First-principles data

According to r²SCAN, PaNpO₆ (I4/mmm) has a Pa 6d PDOS per atom integrated over occupied states of 1.5, a mean energy of the filled protactinium 6d states measured from the valence band edge of -3.05 eV, a Pa 5f PDOS per atom integrated over occupied states of 1.5, a mean energy of the filled protactinium 5f states measured from the valence band edge of -1.78 eV, a Np 6d PDOS per atom integrated over occupied states of 1.6 and a mean energy of the filled neptunium 6d states measured from the valence band edge of -3.52 eV.
According to r²SCAN, La₂PtGa₅ (Cmcm) has a Ga 4s PDOS per atom integrated over occupied states of 1.0, a centroid of the occupied Ga 4s PDOS (EF = 0) of -6.60 eV, a Ga 4p PDOS per atom integrated over occupied states of 2.1 and a centroid of the occupied Ga 4p PDOS (EF = 0) of -3.10 eV.
According to r2SCAN+U, Sr₂CrUO₆ (P2₁/c) has an O 2p PDOS per atom integrated over occupied states of 4.9 and a mean energy of the filled oxygen 2p states measured from the valence band edge of -3.06 eV.
According to r2SCAN+rVV10, KZr₂Te₆ (Amm2) has a K 3p PDOS per atom integrated over occupied states of 6.0, a centroid of the occupied K 3p PDOS (EF = 0) of -14.98 eV, a Zr 4d PDOS per atom integrated over occupied states of 2.9, a centroid of the occupied Zr 4d PDOS (EF = 0) of -2.80 eV, a Te 5s PDOS per atom integrated over occupied states of 1.8 and a centroid of the occupied Te 5s PDOS (EF = 0) of -11.43 eV.
According to r²SCAN, Rh₂PdAl₈ (P1̄) has a Rh 4d PDOS per atom integrated over occupied states of 8.5, a centroid of the occupied Rh 4d PDOS (EF = 0) of -3.12 eV, a Pd 4d PDOS per atom integrated over occupied states of 9.3, a centroid of the occupied Pd 4d PDOS (EF = 0) of -4.04 eV, an Al 3p PDOS per atom integrated over occupied states of 2.1 and a centroid of the occupied Al 3p PDOS (EF = 0) of -3.99 eV.
At the r²SCAN level, Y₆Cu₅Ga (Cmmm) shows a Ga 4p PDOS per atom integrated over occupied states of 2.6 and a centroid of the occupied Ga 4p PDOS (EF = 0) of -1.95 eV.
At the r2SCAN+rVV10 level, LiPaTiSe₄ (Imma) shows a Pa 6d PDOS per atom integrated over occupied states of 2.6, a Pa 5f PDOS per atom integrated over occupied states of 1.7, a centroid of the occupied Pa 5f PDOS (EF = 0) of -1.79 eV, a Ti 3d PDOS per atom integrated over occupied states of 2.7, a centroid of the occupied Ti 3d PDOS (EF = 0) of -2.03 eV and a Se 4p PDOS per atom integrated over occupied states of 4.6.
At the r²SCAN level, Ba₈RhPdAg₂ (P2/m) shows an Ag 4d PDOS per atom integrated over occupied states of 9.9 and a centroid of the occupied Ag 4d PDOS (EF = 0) of -5.19 eV.
At the r²SCAN level, AgPdSbS₃ (P2₁2₁2₁) shows a Sb 5p PDOS per atom integrated over occupied states of 2.4, a S 3p PDOS per atom integrated over occupied states of 4.6 and a mean energy of the filled sulfur 3p states measured from the valence band edge of -3.33 eV.
According to r2SCAN+U, Ni₃B₇O₁₃I (F4̄3c) has an I 5p PDOS per atom integrated over occupied states of 5.4 and a mean energy of the filled iodine 5p states measured from the valence band edge of -1.02 eV.
According to r2SCAN+rVV10, Pr₃Au₃Bi₄ (I4̄3d) has a Pr 5d PDOS per atom integrated over occupied states of 2.2, a mean energy of the filled praseodymium 5d states measured from the valence band edge of -2.31 eV, an Au 5d PDOS per atom integrated over occupied states of 9.6, a mean energy of the filled gold 5d states measured from the valence band edge of -4.89 eV, a Bi 6s PDOS per atom integrated over occupied states of 1.7 and a mean energy of the filled bismuth 6s states measured from the valence band edge of -10.84 eV.
At the r²SCAN level, Zr₆AuIn (P4/mmm) shows a Zr 4d PDOS per atom integrated over occupied states of 3.1, a centroid of the occupied Zr 4d PDOS (EF = 0) of -1.36 eV, an Au 5d PDOS per atom integrated over occupied states of 9.5, a centroid of the occupied Au 5d PDOS (EF = 0) of -4.87 eV, an In 5s PDOS per atom integrated over occupied states of 1.1 and a centroid of the occupied In 5s PDOS (EF = 0) of -6.18 eV.
At the r²SCAN level, NaPbYF₆ (P4₂nm) shows a Pb 6s PDOS per atom integrated over occupied states of 1.9, a mean energy of the filled lead 6s states measured from the valence band edge of -4.12 eV, a Pb 6p PDOS per atom integrated over occupied states of 0.6, a mean energy of the filled lead 6p states measured from the valence band edge of -3.21 eV, an Y 4d PDOS per atom integrated over occupied states of 1.0 and a mean energy of the filled yttrium 4d states measured from the valence band edge of -3.05 eV.
At the r²SCAN level, BaCaPdAg (R3m) shows a Ba 5p PDOS per atom integrated over occupied states of 6.0, a centroid of the occupied Ba 5p PDOS (EF = 0) of -14.11 eV, a Pd 4d PDOS per atom integrated over occupied states of 9.7, a centroid of the occupied Pd 4d PDOS (EF = 0) of -2.61 eV, an Ag 4d PDOS per atom integrated over occupied states of 9.9 and a centroid of the occupied Ag 4d PDOS (EF = 0) of -5.08 eV.
According to r²SCAN, TiPt₁₂In₃ (P4/mmm) has a Ti 3d PDOS per atom integrated over occupied states of 2.7, a centroid of the occupied Ti 3d PDOS (EF = 0) of -2.99 eV, a Pt 5d PDOS per atom integrated over occupied states of 9.0, a centroid of the occupied Pt 5d PDOS (EF = 0) of -3.30 eV, an In 5s PDOS per atom integrated over occupied states of 1.2 and a centroid of the occupied In 5s PDOS (EF = 0) of -6.33 eV.
At the r²SCAN level, V₆NiAs (Pm3̄) shows a V 3d PDOS per atom integrated over occupied states of 4.0, a centroid of the occupied V 3d PDOS (EF = 0) of -1.72 eV, a Ni 3d PDOS per atom integrated over occupied states of 8.7, a centroid of the occupied Ni 3d PDOS (EF = 0) of -2.66 eV, an As 4s PDOS per atom integrated over occupied states of 1.5 and a centroid of the occupied As 4s PDOS (EF = 0) of -12.76 eV.
According to r²SCAN, U₂Co₃Si (P6₃/mmc) has a Si 3p PDOS per atom integrated over occupied states of 2.7 and a centroid of the occupied Si 3p PDOS (EF = 0) of -3.86 eV.
According to r2SCAN+U, KFeCr₂O₈ (C2/m) has a K 3p PDOS per atom integrated over occupied states of 6.0, a mean energy of the filled potassium 3p states measured from the valence band edge of -10.83 eV, a Fe 3d PDOS per atom integrated over occupied states of 5.6, a mean energy of the filled iron 3d states measured from the valence band edge of -5.61 eV, a Cr 3d PDOS per atom integrated over occupied states of 3.9 and a mean energy of the filled chromium 3d states measured from the valence band edge of -3.72 eV.
According to r²SCAN, Y₃Mg₂RhIr₂Sn (Amm2) has a Sn 5s PDOS per atom integrated over occupied states of 1.4, a centroid of the occupied Sn 5s PDOS (EF = 0) of -8.20 eV, a Sn 5p PDOS per atom integrated over occupied states of 2.9 and a centroid of the occupied Sn 5p PDOS (EF = 0) of -3.39 eV.
At the r²SCAN level, Tm₅(BO₃)₂F₉ (C2/c) shows a F 2p PDOS per atom integrated over occupied states of 5.6 and a mean energy of the filled fluorine 2p states measured from the valence band edge of -3.08 eV.
According to r2SCAN+U+rVV10, HgInVCl₆ (C2) has a Hg 5d PDOS per atom integrated over occupied states of 10, a mean energy of the filled mercury 5d states measured from the valence band edge of -3.75 eV, an In 5s PDOS per atom integrated over occupied states of 0.8, a mean energy of the filled indium 5s states measured from the valence band edge of -7.74 eV, an In 5p PDOS per atom integrated over occupied states of 1.4 and a V 3d PDOS per atom integrated over occupied states of 3.4.
According to r²SCAN, TiNbSi (P6̄2m) has a Ti 3d PDOS per atom integrated over occupied states of 2.9, a centroid of the occupied Ti 3d PDOS (EF = 0) of -2.13 eV, a Nb 4d PDOS per atom integrated over occupied states of 4.4, a centroid of the occupied Nb 4d PDOS (EF = 0) of -2.37 eV, a Si 3p PDOS per atom integrated over occupied states of 3.0 and a centroid of the occupied Si 3p PDOS (EF = 0) of -3.53 eV.
According to r²SCAN, V2Te3 (P-1) has a V 3d PDOS per atom integrated over occupied states of 3.8, a centroid of the occupied V 3d PDOS (EF = 0) of -1.51 eV, a Te 5s PDOS per atom integrated over occupied states of 1.8, a centroid of the occupied Te 5s PDOS (EF = 0) of -11.19 eV, a Te 5p PDOS per atom integrated over occupied states of 4.5 and a centroid of the occupied Te 5p PDOS (EF = 0) of -2.83 eV.
According to r²SCAN, CsB3S5 (P212121) has a Cs 5p PDOS per atom integrated over occupied states of 6.0, a mean energy of the filled cesium 5p states measured from the valence band edge of -7.75 eV, a B 2p PDOS per atom integrated over occupied states of 2.3, a S 3p PDOS per atom integrated over occupied states of 4.4 and a mean energy of the filled sulfur 3p states measured from the valence band edge of -2.66 eV.